Simulation summary

At the r2SCAN+D3(BJ) level, S3 Te1 W2 (P2/m) shows a formation energy from the elements of -0.7 eV per atom.